Simulation summary

Compound	Space group	Theory	Density of states at the Fermi energy including spin-orbit interaction [per eV per atom]
Sr₂NiSbN	#123	DFT-r2SCAN	0.33
Sr3Pt7In2	R-3m	DFT-r2SCAN	0.47